Al7ScN8 (#8), substitutional Zn on the Al site (Zn_Al), alloy with ordered site occupancy, 2a crystallographic site with 4 adjacent nitrogen atoms, 1.91 Å away on average by DD-RSH-CAM (remark: this charge state isn't settled) => distance from the Zn atom to its nearest neighbour, N (charge +1) 2.01 Å, displacement of the Zn atom from the lattice site (charge +1) 0.16 Å